Calculated properties

| Formula | Space group | Case | Theory | Ionization energy [eV] |
|---|---|---|---|---|
| Ba2PbWO6 | C2/m, #12 | (11-2) slab | DFT-r2SCAN | 5.69 |
| Ca2CO4 | Pnma, #62 | (111) slab | DFT-r2SCAN | 5.58 |
| Ga2Ge2S5 | Pna2_1, #33 | (010) slab | DFT-r2SCAN | 5.86 |
| Na3AuO2 | P4_2/mnm, #136 | (001) slab | DFT-r2SCAN | 3.71 |